Simulation summary

Q: What does r²SCAN give for η-Ta2N3 (space group Pnma, #62)?
A: The mass per unit volume is 13.49 g/cm3, the formation energy ΔEcp relative to the most competing phases is 55 meV atom⁻¹, the cohesive energy per atom is 7.29 eV atom⁻¹ and the D(EF) is 0.26 per eV per atom.

Task: estimate the r²SCAN result for Ca3ScPd12Ge2 (space group P2_1/m, #11).
Answer: magnetization M 0.00 Bohr magnetons per atom

Q: What does r2SCAN fit to orders, Monte Carlo give for CuMnSeI (space group I2_12_12_1, #24) (transition: Néel)?
A: The T_N from exchange constants fitted to spin-configuration energies is 206 K.

Task: estimate the r²SCAN result for Ti3PtN (space group Pm-3m, #221).
Answer: formation energy per atom -1.34 eV atom⁻¹